{"formula": "SnPbSe2", "sg": "Pmc2_1, No. 26", "xc": "hybrid DFT (HSE06)", "remark": "doubtful: it includes the strain energy of another functional's geometry", "ΔH_mix relative to SnSe (Pnma) and PbSe (Pnma) [meV/atom]": 26.96}
{"formula": "Sn5Pb3Se8", "sg": "Cm", "xc": "hybrid DFT (HSE06)", "remark": "doubtful: it includes the strain energy of another functional's geometry", "ΔH_mix relative to SnSe (Pnma) and PbSe (Pnma) [meV/atom]": 21.20}